Calculated properties

r²SCAN ΔSCF on r²SCAN+rVV10 geometries run on bare (100) face of TiN, C atom (bonded to 3 H and C; one of 4 alike) of intact adsorbed Hf(NEtMe)4, at a coverage of 0.56/nm² (remark: not checked against measurements) finished: initial-state part of the C 1s shift (relative to C bonded to 3 H and C in gaseous Hf(NEtMe)4, after adding the adsorbate-free surface's work function) = 0.46 eV